Computed values

Within r²SCAN, neutral antisite yttrium on the radium sublattice in MoO6Ra2Y (Fm-3m) (30-atom cell, μ_i = μ_i(pure element)) (remark: doubtful: the cell's symmetry or starting geometry may have kept it from a lower structure) is found to have a formation enthalpy of 1.64 eV.
P$_\text{S}$ in MoCS (#36) (site fraction 1/12) was studied in PET-OMAD-S (machine-learned potential), where its substitution energy E$_{sub}$ equals -0.58 eV.
The (110) surface plane of BaPt$_{2}$As (#122) (7.3 Å thin film) was studied in MS-B86bl (remark: doubtful: it includes the strain energy of another functional's geometry), where its E$_{surf}$ equals 0.81 J/m2.
Within r2SCAN+D3(BJ)-ATM, neutral O$_\text{i}$ in TaRh$_{7}$ (#225) (32-atom simulation cell) is found to have a DOS near E$_{F}$ (about ±0.4 eV) of 0.938 states/eV per atom.